First-principles data

HSE06 gives Ga on Nb's site in ferroelectric LiNbO3 [R3c] (remark: the carriers may be the host's own; a charge may not be stable; the host's gap is unsure) a (+3/+4) charge transition level above the VBM of 0.86 eV and a (+3/+4) charge transition level below the CBM of 4.37 eV.
PBEsol (partly with r2SCAN force constants) + T-matrix and Boltzmann transport predicts that the H(P) defect in gallium(III) phosphide (uncharged, H shifted off its lattice site, akin to an interstitial next to a vacancy, 1E20 defects per cm³) (remark: the same calculation in r2SCAN missed its lab check) has a κ_lat(200 K) of 42.5 W/m·K, a κ_lat(400 K) of 24.3 W/m·K and a κ_lat(600 K) of 17.7 W/m·K.
r2SCAN+rVV10 gives monoclinic (P21/c) HfO2 with Ba on 3.12% of the cation sites and compensating vacancies on 1.56% of the O sites (clamped to the polar phase's (111) plane at 0% biaxial strain, in its own lowest orientation, one quasi-random Hf31BaO63 cell) (remark: the monoclinic phase is strongly distorted) a mean Bader net atomic charge on barium of 1.54 e, a mean Bader net atomic charge on hafnium of 2.73 e and a mean Bader net atomic charge on oxygen of -1.36 e.
r2SCAN+rVV10 predicts that zirconium-doped wurtzite AlN (6.25% of the cation sites) with 2.08% compensating cation vacancies (film orientation (0001), -2% biaxial strain, single quasi-random Al44Zr3N48 supercell, mono-domain) (remark: this method missed its lab check) has an out-of-plane d33,f of a substrate-clamped film of 5.71 pm/V.
r2SCAN predicts that SnO2 (P42/mnm) with Ta on 6.25% of the Sn sites (1.7×10²¹ cm⁻³) (periodic array of neutral dopants, at the undoped r2SCAN lattice, no spin-orbit coupling) (remark: not checked against measurements; one dopant per cell can't show mixed charge states) has a number of free electrons per dopant atom of 1.
LDA predicts that zinc blende GaN with Zn on 12.5% of the cation sites and Mo on 4.17% of the cation sites (stress-free, one quasi-random Ga40Zn6Mo2N48 cell) (remark: not checked against measurements) has a ΔE relative to wurtzite of 0.8 meV per formula unit.
HISS predicts that hydrogen interstitial in a-InGaZnO4 (electron chemical potential at the CBM, ½H2 as the reservoir) (remark: a learned potential made the glass; not checked against measurements) has a standard deviation of the formation energy over sites, charge state +1 of 0.28 eV and a SD over sites of the formation energy E_f in the -1 charge state (non-hydride configurations excluded at -1) of 0.37 eV.
TASK on r2SCAN geometries predicts that InGaZnO4 (R3m) doped with zirconium to 4.9×10²⁰ atoms/cm³ (4% of the gallium sites) (periodically doped crystal, Ga and Zn segregated by layer, neutral dopants, cell held at the pristine r2SCAN size and shape, no spin-orbit interaction) (remark: not checked against measurements) has a computed undoped host band gap of 2.669 eV.
B2GP-PLYP-D3(BJ)//ωB97X-D3(BJ) gives gaseous Hf(MeCp)Me⁻ (doublet, anion of: methyl(methylcyclopentadienyl)hafnium) (remark: spin-contaminated) a quartet–doublet electronic energy gap (E_Q − E_D) of 0.54 eV.
r2SCAN on HSE06 geometries predicts that a C(O)-C(O) pair in low quartz (silicon dioxide) (charge +1, spin 1/2, about C1 symmetry, nucleus: O with 2 Si at 1.57 to 1.64 Å, 2.98 Å from the atom with the most spin) (remark: this charge is never the stable one) has a ¹⁷O C_Q of -4.95 MHz and a N↑ − N↓ in the atom's Voronoi cell of 0.035 electrons.
PBE0-D3(BJ) gives the gas-phase reaction Sn(NMe2)3(OiPr) → Sn(NMe2)3 + OiPr a Sn-O bond length to the leaving ligand in the reactant of 1.970 Å, a total bond order to the leaving ligand (Wiberg-Mayer analysis) of 0.70, a relaxed stretching force constant of the bond being broken of 293 N/m, a Bader charge of the leaving ligand in the reactant of -0.64 e and a bond snapping energy (electronic, unrelaxed fragments) of 339 kJ mol⁻¹.
B2GP-PLYP-D3(BJ)//ωB97X-D3(BJ) gives the gas-phase DEA reaction SnCl2(C2H4) + e⁻ → SnCl(C2H4)⁻ + Cl (remark: not checked against measurements) an E_th (thermochemical, 0 K) of 2.10 eV.